First-principles data

HSEsol predicts that the (10-10) surface of MoCo5 (P-62m) (15.1 Å film) has a mean density of states in a window of roughly ±0.2 eV centred on EF of 0.351 states/eV per atom, a spin polarisation near the Fermi level of 22.13 % and a maximum atom-resolved spin moment of 2.080 Bohr magnetons.

SOGGA predicts that a neutral Li interstitial defect (Li_i) in MnCsO6At (P312, no. 149) (27 atoms per supercell) has a calculated widest gap in the density of states around EF of 0.551 eV and a calculated E_LUMO − E_HOMO of 0.000 eV.

DFT (LDA) gives a S atom occupying a N lattice site (S_N) (site 6 of 7) in Ga3In4N7 (Cm, no. 8) (site fraction 1/21) (remark: doubtful: it includes the strain energy of another functional's geometry) a substitution energy E_sub of 0.6 eV.

TPSS predicts that a neutral missing Si atom (v_Si) (next to 1 Ge and 3 Sn) in Si2GeSn (P-3m1, no. 164) (32-atom supercell, elemental reference states) (remark: doubtful: it includes the strain energy of another functional's geometry) has a defect formation enthalpy ΔHf of 1.0 eV.

HSEsol gives a neutral native O interstitial (O_i) in SrBaGeO4 (P21/m, no. 11) (28 atoms per supercell) a calculated widest gap in the density of states around EF of 4.975 eV and a calculated E_LUMO − E_HOMO of 4.975 eV.

DFT-r2SCAN gives a Ga atom occupying a Ti lattice site (Ga_Ti) in TiNaCsO3 (Cmcm, no. 63) (site fraction 1/8) a total magnetization of the cell of 1 Bohr magnetons and a maximum atom-resolved spin moment of 0.743 Bohr magnetons.

DFT-PBEsol gives a Bi atom occupying a Zr lattice site (Bi_Zr) (next to 3 C and 3 N) in Zr2Hf5C3N4 (Cm, no. 8) (site fraction 1/6) a substitution energy E_sub of 6.9 eV.

DFT-PBEsol gives a neutral Pt vacancy in WMoPt2 (P4/mmm) (32-atom cell) (remark: doubtful: the average over energy may be far from the value at the Fermi level itself, and can even change the other way) a mean density of states in a window of roughly ±0.4 eV centred on EF of 0.761 states/eV per atom.